Simulation summary

## amorphous In-Ga-Zn oxide (In:Ga:Zn = 2:1:3), O atom (bonded to 1 Ga and 3 Zn; 3.15 Å from the defect) at an O vacancy (charge 0; the missing O was bonded to 3 In and 1 Zn; nearest metals Zn at 1.9 Å, In at 1.9 Å, In at 2.1 Å, In at 2.3 Å and Ga at 3.3 Å)
LAK on r²SCAN geometries results
remark: such values missed their lab check; a learned potential made the glass
¹⁷O quadrupolar coupling constant C_Q: 2.06 MHz

## the reaction Rh(C2H4)2(Cp)* + O* → Rh(cyclo[CCHCHCHCH])(C2H4)2* + OH* on Rh(211) precovered with 7.9 O per nm², 1.78 nm² cell
rev-vdW-DF2 results
remark: this method missed its lab check on clean surfaces' barriers; the layer rearranges into a higher form than its reference, and a lower one may exist; the clean surface's cell may differ in width
transition-state destabilization relative to the clean surface, both energies referenced to the gas (positive = less stable): 2.68 eV

## amorphous In-Ga-Zn oxide (In:Ga:Zn = 5:1:6), Zn atom (neighbours O at 1.89, 1.94, 2.02 and 2.08 Å; nearest metal In at 2.90 Å), defect-free, quenched sample 6
r²SCAN ΔSCF results
remark: not checked against measurements; a learned potential made the glass
XPS chemical shift ΔE_b of the Zn 2p level relative to its mean in the defect-free film: 0.15 eV

## aqueous cleavage of the Si-H bond of SiH(NH2)2-H (a cluster model of hydrogen-rich nitride or polysilazane) by water, 3 further explicit waters, in pure water, associative path
LC-ωPBE-D3(BJ)/SMD//B3LYP-D4 results
remark: this method missed its lab check; the change with temperature is unreliable; another path, with a much lower barrier, may be taken instead
log10 of the pseudo-first-order Eyring rate constant per bond in s⁻¹ at 80 °C in pure water: 1.8
log10 of the pseudo-first-order Eyring rate constant per bond in s⁻¹ at 160 °C in pure water: 2.4

## gas-phase addition MoOCl4 + SiH3N(CH3)2 → Mo(N(CH3)2)(SiH3O)Cl4
transition-state theory with Eckart tunneling on PBE0-D3(BJ)//ωB97X-D3(BJ) results
remark: not checked against measurements; may be far slower at low pressure
log10 k at 100 °C (high-pressure limit, k in cm³ molecule⁻¹ s⁻¹): -26.2
log10 k at 200 °C (high-pressure limit, k in cm³ molecule⁻¹ s⁻¹): -24.1
log10 k at 300 °C (high-pressure limit, k in cm³ molecule⁻¹ s⁻¹): -22.7
log10 k at 400 °C (high-pressure limit, k in cm³ molecule⁻¹ s⁻¹): -21.7

## unpassivated (110) face of rutile-structured TiO2, ordered monolayer of the thiol C6H5F9S (R-SH → RS* + H*, R = 1H,1H,2H,2H-perfluorohexyl, H* on a surface anion), 2.61 molecules per nm², 1 per cell
rev-vdW-DF2 results
remark: this kind of calculation missed its lab check; sensitive to the slab's thickness; such tilts were far too large
cant angle of the chains from the surface normal: 52 degrees

## Ni(111) (clean surface), ordered monolayer of the phosphonic acid C11H25O3P (R-PO(OH)2 → RPO3H* + ½ H2, R = undecyl), 3.85 molecules per nm², 1 per cell
rev-vdW-DF2 results
count of tail torsion angles in the gauche state: 0 per cell
average number of bonds anchoring the adsorbate to the surface: 2 per molecule
average distance from the adsorbate's O to the surface Ni atoms it is bonded to: 1.98 Å

## Br_Se-substituted γ-InSe (R3m) at an Br fraction of 2% on the Se site, 3.4×10²⁰ cm⁻³, bulk layered crystal, periodic array of neutral dopants, site beside 3 In (in its layer's upper half, along z), at the undoped r2SCAN+rVV10 lattice, site symmetry 3m, no spin-orbit coupling
r²SCAN on r²SCAN+rVV10 geometries results
remark: the same calculation in HSE06 missed its lab check; another form is close in energy, and other methods may prefer it
calculated ΔE_g (undoped host, same electron density, jellium background): -0.003 eV

## bare TiN(100), Si atom (in C4H12NSi; bonded to 2 H and N, and to N of the surface) of the adsorbed product of the step SiH2(NEt2)2 → SiH2(NEt2)* + NEt2*, coverage 0.86 per nm²
r²SCAN ΔSCF on r²SCAN+rVV10 geometries results
remark: not checked against measurements; the program warned about the relaxation's electronic state; the product may have lower forms
initial-state part of the Si 2p3/2 shift (relative to Si bonded to 2 H and 2 N in gaseous SiH2(NEt2)2, after adding the adsorbate-free surface's work function): 1.01 eV

## Al(CH3CH(CH2)CH3)2(CH2CHCH2) adsorbed on Al-terminated NiAl(100)
rev-vdW-DF2 results
change in zero-point energy upon adsorption: -0.11 eV
work function change upon adsorption at one adsorbate per 1.49 nm²: -0.33 eV
harmonic ν_max of the adsorbate: 2993 1/cm

## ZrC (space group Fm-3m), Pt migration by the vacancy mechanism, on C's site, paired with a vacancy of C
optB86b-vdW on r²SCAN geometries results
remark: not checked against measurements; activation energies built on it missed their lab check
migration barrier in all three dimensions: 3.46 eV
maximum saddle-point energy of the dopant-moving jumps, with the lowest dopant–vacancy pair as zero: 1.91 eV

## hydroxylated m-ZrO2(001), bridging OH 7.5 nm⁻², etch step *Zr + *OH + HCl(g) + H2O(g) → *Zr-Cl + H2O(g) + H2O(g) (HCl turning OH into H2O, with H2O as the proton's relay), 1.07 nm² cell
HSE06-D3(BJ)//r²SCAN+rVV10 results
calculated band gap of the thin slab before the reaction step, including surface states: 5.52 eV
E_HOMO − E_vac of the slab before reaction: -7.86 eV
E_LUMO (slab, before reaction, vs. vacuum): -2.35 eV
calculated band gap E_g of the thin slab after reaction (surface states included, any gas-phase product removed): 4.80 eV
E_HOMO of the reacted slab (E_vac = 0, any gas product removed): -7.65 eV
bottom of the slab's unoccupied states relative to vacuum at the end of the step, with any evolved gas removed: -2.85 eV

## diamond cubic silicon (space group Fd-3m), Te(Si)-Bi(Si) associate, net spin 0 μB at charge +3 and 1 μB at charge +2
HISS results
remark: one charge is never the lowest (negative U); the pair isn't bound at some charges; other motions may carry the capture; such barriers missed their lab check, and real ones can be far lower
electron capture barrier from Marcus theory (initial charge state +3): 1.06 eV

## isolated HF molecule on unsupported graphene perforated by a one-ring, six-atom pore, in its physisorption well
r²SCAN+rVV10 results
remark: the molecule can also react with the sheet
maximum atomic displacement in the sheet: 0.02 Å
net spin moment: 0.00 μ_B
size of the largest atomic magnetic moment antiparallel to the main moment, integrated over its PAW sphere: 0.58 μ_B
μ_max (PAW sphere): 0.59 μ_B

## solid C12H24B2O4 (SMILES CC1(C)OB(B2OC(C)(C)C(C)(C)O2)OC1(C)C), molecular crystal, space group P21/c, 2 formula units per primitive cell, an ordered model of a disordered crystal
rev-vdW-DF2 results
remark: this method missed its lab check on differences between like compounds; probably too high, as the crystal has no thermal expansion or disorder; a very soft mode may overstate the entropy and pressure
subl. entropy (298 K, 1 bar): 218 J/(mol K)

## monolayer of MoS2, then modified (added Cl: 2.9 per nm²), recoil ejection of Cl from the surface, kick along the outward normal to the Cl atom, which has 1 Cl-Mo bond to the surface and is outermost, 1.40 nm² cell at 0 K, one trajectory after a recoil of 3.439 eV
r²SCAN molecular dynamics results
Cl height change z(14 fs) − z(0): 0.57 Å
Cl height change z(27.08 fs) − z(0): 1.01 Å
Cl height change z(47.06 fs) − z(0): 1.53 Å
Cl height change z(71.87 fs) − z(0): 2.02 Å

## the reaction CHCCC* → CCCC* + H* on Al/Ru-terminated RuAl(110)
rev-vdW-DF2 results
remark: not checked against measurements
reaction energy at infinite separation of the adsorbed species: -0.07 eV

## a free-standing (111) film of 6 cation layers cut from monoclinic (P21/c) ZrO2, bare, doped with 1 Al for Zr and 1 interstitial H per 49 Å² cell, dopants in the outermost cation layer
r²SCAN+rVV10 results
remark: not checked against measurements; includes a lasting rearrangement of the host
energy to incorporate Al from α-Al₂O₃ and H2O while expelling monoclinic ZrO2: 0.038 eV per Al
dopant-induced shift in the vacuum-level step ΔE_vac (dopant side minus far side): -0.40 eV

## shorted Hf0.5Zr0.5O2 FeCAP (Pca21 phase, (001) orientation) with ZrN(110) on both sides, 8 cation planes thick, ordered alloy, rock-salt ZrN strained to fit the film, abrupt single-domain model, polarization counted from cubic fluorite, at the interface that the polarization points toward
r²SCAN+rVV10 results
remark: not checked against measurements; the electrode is strained by up to 6.4%; an electrode reconstructed; the film reconstructed here
film–electrode spacing, measured from the outermost cations to the first electrode plane: 1.99 Å
Δz_buckling (first electrode layer): 0.83 Å
net Bader charge on the half of the electrode adjacent to the interface: 0.03 e/nm²
Bader atomic charge averaged over the film's outermost O atoms: -1.37 e
furthest extent of the film's oxygen beyond its last cation layer towards the electrode: 0.68 Å

## N-decorated O vacancy near the interface of amorphous SiO2 on amorphous InGaZnO4 (interface model 2), 2.3 Å into the amorphous InGaZnO4 from interface 1
HSE06 hybrid DFT results
remark: one site in one model; a metastable level; includes a wider rearrangement of the stack; an unsure charge correction; this method missed its lab check
+3/+2 trap level above the valence band edge of amorphous InGaZnO4: 1.11 eV

## amorphous In-Ga-Zn oxide (In:Ga:Zn = 1:4:1), Ga atom (with a share of the trapped electrons; neighbours O at 1.91, 1.92 and 1.95 Å; nearest metal Zn at 2.41 Å; 1.73 Å from the defect) at an O vacancy holding one H (charge -1; as H on metal; the missing O was bonded to 2 Ga and 1 Zn; nearest metals Zn at 1.6 Å, Ga at 1.7 Å, Ga at 1.9 Å, Ga at 3.2 Å and Ga at 3.2 Å)
HSE06 ΔSCF on r²SCAN geometries results
remark: not checked against measurements; a learned potential made the glass; metals trap two of the electrons, and in HSE06 such forms are almost never as stable as charge +1; without the cell's charged background, about 0.2 eV higher per unit of positive charge
XPS chemical shift ΔE_b of the Ga 2p level relative to its mean in the defect-free film: -0.48 eV

## a-Ga-Zn-O (cation ratio Ga:Zn = 2:1), Zn atom (bonded to 4 O; 3.64 Å from the defect) at an O vacancy holding two H (charge +2; as one H on metal and a hydroxyl; the missing O was bonded to 2 Ga and 1 Zn; nearest metals Ga at 1.7 Å, Zn at 2.0 Å, Ga at 2.5 Å, Zn at 2.9 Å and Ga at 3.1 Å)
r2SCAN meta-GGA results
remark: such values missed their lab check; a learned potential made the glass; includes a lasting rearrangement of the glass
⁶⁷Zn C_Q: -20.9 MHz
quadrupole asymmetry parameter η: 0.21

## a-Al2O3-coated a-InGaZnO4, Al atom (bonded to 3 O at 1.78 to 1.79 Å and 2 F at 1.88 to 1.92 Å; bonded to the added F; 3.6 Å into the amorphous Al2O3 from the interface) at an O vacancy with added 2 F (charge 0; 2.3 Å into the amorphous Al2O3 from the interface) in a stack
r²SCAN ΔSCF on HSE06 geometries results
remark: atoms' shifts narrowly missed their lab check; one small model of the interface; the frozen core made Al's shifts 12% off in test molecules
Al 2p XPS peak shift toward higher binding energy from the average position inside the amorphous Al2O3 before the defect is introduced: 0.58 eV

## ferroelectric LiNbO3 (space group R3c), interstitial Ag
r2SCAN meta-GGA results
remark: the guest may have taken a host atom's site; this charge state isn't settled
nearest-neighbour Ag–O distance, charge state +3: 2.12 Å

## W-doped rutile GeO2 (P42/mnm) with 4.17% of the Ge sites substituted (1.5×10²¹ cm⁻³), periodic array of neutral dopants, at the undoped r2SCAN lattice, site symmetry mmm, no spin-orbit coupling
HSE06 on r²SCAN geometries results
remark: not checked against measurements; another form is close in energy, and other methods may prefer it
shift of the valence band maximum on doping, referenced to the host atomic cores: -0.016 eV
spectral weight retained by the valence band edge: 99 %
atom-projected weight of W at the valence band edge E_V: 0.1 %
valence band edge spin splitting (minority minus majority): 0.014 eV
change in CBM energy due to doping, with the host atom cores as reference: 0.181 eV
fraction of spectral weight preserved at the conduction band edge: 95 %

## SiH4(a) → SiH3(a) + H(a) on the Mo(321) surface with a preadsorbed silicon density of 5.4 atoms/nm², 1.11 nm² cell
RPBE//rev-vdW-DF2 results
remark: an adsorbed state may be short-lived
reverse activation energy relative to the separately adsorbed products: 0.88 eV

## bare Ag(111), ordered monolayer of the sulfonic acid C18H38O3S (R-SO3H → RSO3* + ½ H2, R = octadecyl), 4.63 molecules per nm², 1 per cell
optB88-vdW on rev-vdW-DF2 geometries results
remark: not checked against measurements
energy change per molecule on reaction of the gas with the uncoated surface (negative if energy is released): -3.04 eV

## 4H-silicon carbide (space group P63mc), Cl(C)-Be(Si) associate, in its lowest form at each charge
HSE06 hybrid DFT results
remark: not checked against measurements
ΔE_f (q = 0) at a hydrostatic volume change ΔV/V_0 = -1.5%: 175 meV
ΔE_f (q = 0) at a hydrostatic volume change ΔV/V_0 = +1.5%: -177 meV
strain-induced shift in formation energy under -2% in-plane biaxial strain on (001), charge state q = 0: 408 meV
strain-induced shift in formation energy under +2% in-plane biaxial strain on (001), charge state q = 0: -477 meV
formation enthalpy change of the defect in charge state 0 with uniaxial loading along [100] to -1% strain, preferred orientation: 69 meV
formation enthalpy change of the defect in charge state 0 with uniaxial loading along [100] to +1% strain, preferred orientation: -104 meV

## quartz (silica) (space group P3221), Cu(i)-C(O) associate, net spin 1 μB at charge -2 and 0 μB at charge -3, in a metastable form at charge -2
HSE06 hybrid DFT results
remark: one charge is never the lowest (negative U); an unsure charge correction
ΔQ (-2/-3): 1.85 amu^½ Å
maximum atomic displacement between charge states -2 and -3: 0.11 Å

## bilayer of GaSe-type GaInS2 (S-Ga-In-S from the bottom) on GaSe-type GaInS2 (S-In-Ga-S from the bottom) sliding from AbbA BaaB to AbbA CbbC stacking, sites lettered from the bottom, anions in capitals
DFT-LDA results
remark: not checked against measurements
a (fixed at the monolayer value): 3.660 Å
ΔE_slide from AbbA CbbC stacking: 18.99 meV per unit cell
sliding barrier per area (out of AbbA CbbC stacking): 1.636 meV/Å²
activation energy for interlayer sliding from AbbA BaaB stacking: 15.89 meV per unit cell
peak interlayer shear stress (out of AbbA CbbC stacking): 418 MPa

## a-Ga-Zn-O (cation ratio Ga:Zn = 1:2), O atom (neighbours Ga at 1.88 Å (which has 4 O), Zn at 2.01 Å (3 O), Zn at 2.06 Å (4 O), Zn at 2.10 Å (4 O); 2.31 Å from the defect) at an O vacancy holding one H (charge 0; as H on metal; the missing O was bonded to 2 Ga and 1 Zn; nearest metals Zn at 1.6 Å, Ga at 2.0 Å, Ga at 2.6 Å, Ga at 3.2 Å and Zn at 3.2 Å)
LAK on r²SCAN geometries results
remark: not checked against measurements; a learned potential made the glass; it may ionize in a larger cell; this form is never the stable one in HSE06
one-third of the trace of the ¹⁷O hyperfine tensor: -71.5 MHz
¹⁷O hyperfine tensor eigenvalue closest to zero: -58.8 MHz
principal ¹⁷O hyperfine coupling constant of intermediate magnitude: -59.1 MHz
¹⁷O hyperfine tensor eigenvalue of greatest magnitude: -96.5 MHz

## the reaction CH3C(O)O* + O* → CH2C(O)O* + OH* on Ir(100)
harmonic transition-state theory on r²SCAN+rVV10//rev-vdW-DF2 results
remark: the same calculation in rev-vdW-DF2 missed its lab check on barriers; the barrier may be too low, as DFT didn't follow the whole path
300 °C reverse rate constant per site at unit coverages, log10(k/s⁻¹): 0.7